First-principles data

r2SCAN+rVV10, averaged at 300 K predicts that LiMnBi in P4/nmm has a mean hole mass of 0.61 mₑ.

isotropic Eliashberg theory in PBEsol predicts that Pd6PbSe2 in I4mm has a superconducting temperature by isotropic Eliashberg theory of 0.2 K.

hybrid DFT (HSE06) predicts that Na3SbTe4 in I-43m has a calculated band gap of 0.41 eV.

DFT (r2SCAN) gives Li2TlBi3F16 in P-4 a density of 6.29 g/cm³ and a cohesive energy of 3.62 eV/atom.

a relaxation time of 10 fs in r2SCAN with spin-orbit coupling predicts that Li3AlP2 in P-4m2 (temperature: 600, doping: 20) has a peak power factor with electrons at 600 K for 10 fs of 48.6 μW/(cm K²) and a peak power factor with holes at 600 K for 10 fs of 86.8 μW/(cm K²).

DFT (r2SCAN) gives Na2SrCdSb2 in Pmc21 a mean electron mass of 0.12 electron masses.

r2SCAN+rVV10 gives Li2MgSnSe4 in I-42m a binding energy of the lowest exciton with the ions' screening of 0.0637 eV, a radius of the lowest exciton with the ions' screening of 15.7 Å, a share by which the ions weaken the binding of the lowest exciton, be it direct or indirect of 38 % and a phonon energy under which nine tenths of the ions' screening lies of 48 meV.

self-consistent phonons (a learned potential corrected by r2SCAN+rVV10, on DFT's structure as the potential relaxed it when warm) gives NaScTe2 in R-3m a volume at 300 K by SCPH in a potential corrected to r2SCAN of 28.94 Å³ per atom and an anharmonicity σ at 300 K by SCPH in a potential corrected to r2SCAN+rVV10 of 0.24.

DFT (r2SCAN) predicts that LaCH in C2/m has a density of 5.15 g/cm³, an energy above competing phases of -25 meV/atom and a states at Fermi level of 0.30 per eV per atom.

r2SCAN+D4 predicts that NbSCl3 in Cm has a density of 3.01 g/cm³ and an energy above competing phases of 81 meV/atom.

DFT (r2SCAN) gives ScSbO4 in I41md a density of 5.39 g/cm³ and a cohesive energy of 5.52 eV/atom.

hybrid DFT (HSE06) gives NaAlS2 in I4/mcm a calculated band gap of 4.27 eV.

Boltzmann equation in PBEsol gives ScGaO3 in C2/m (temperature: 300) a mean lattice thermal conductivity at 300 K by the Boltzmann equation in PBEsol of 18.97 W/(m K).

r2SCAN, from the optical spectrum predicts that LiZrPt2 in Fm-3m has a plasma energy of the free electrons of 7.20 eV.

DFT (r2SCAN) gives SrAc2O4 in I-42d an electronic permittivity by r2SCAN of 4.31.

isotropic Eliashberg theory in r2SCAN gives ZrAl2B4 in Immm a superconducting temperature by isotropic Eliashberg theory in r2SCAN of 6.1 K.